At the r2SCAN+rVV10 level, the potassium copper telluride KCuTe (space group P63/mmc) shows an energy of formation of -0.69 eV/atom.